Calculated properties

[PBEsol] YAlN2 in P3m1, +2% biaxial strain in the (0001) plane: B_0 = 130 GPa